CdTeMoO6 in P2_12_12 / r2SCAN+rVV10 / heat of formation -1.7 eV per atom
HfZrTi2O8 in Pm / MS2 / CBM effective mass 1.37 m₀
LuScO3 in R3m / SevenNet-l3i5+D3(BJ) (machine-learned potential) / softest optical mode frequency at q = 0 (negative if unstable) 114.4 1/cm
LiYbTe2 in R-3m / PBEsol / elastic constant C13 20.60 GPa / elastic constant C33 58.64 GPa / elastic constant C44 20.68 GPa / Poisson's ratio from the Hill-averaged bulk and shear moduli 0.238 / aggregate compressional wave velocity VP 3.199 km/s / isotropic aggregate VS 1.877 km/s